Calculated properties

With PBEsol, we obtain for the (110) face of wakefieldite (YVO4) (t_film = 5.0 Å) an E_vac − E_CBM of 4.5 eV. With HSE06, we obtain for the (11-20) face of ZnHgSSe (P3m1) (t_film = 4.1 Å) an E_vac − E_CBM of 3.6 eV.